The etch step (*O)2Si(OH)2 + HCl(g) + H2O(g) → (*O)2SiCl(OH) + H2O(g) + H2O(g) (HCl replacing OH, with H2O as the proton's relay) on hydroxylated α-quartz SiO2(0001) surface with a geminal silanol density of 9.7 OH/nm² (1.44 nm² cell) was studied in RPBE//r2SCAN+rVV10 (remark: r2SCAN+rVV10 missed its lab check on barriers; a higher saddle may lie on the way; the saddle covers only a later part of the step), where its forward activation barrier starting from the adsorbed reactant equals 1.32 eV, its energy of the TS referenced to the separated reactants equals 1.12 eV and its overall energy barrier, desorption included (largest energy rise from any state to any later state) equals 1.32 eV.
Within HSE06-D3(BJ)//r2SCAN+rVV10 with a ωB97M-V cluster correction, the etch step (*Ge)(*GeH)2Ge(CH3) + HF(g) → (*Ge)(*GeH)GeF(CH3) + *GeH2 (HF breaking the Ge-Ge chain bond) on H-terminated Ge(110) (one H per surface Ge atom) (1.36 nm² cell) (remark: r2SCAN+rVV10 missed its lab check on barriers) is found to have an E(TS) − E(adsorbed reactants) of 2.35 eV, a ΔE‡ measured from the separated reactants of 2.19 eV and an energy barrier for the reverse reaction of 1.47 eV.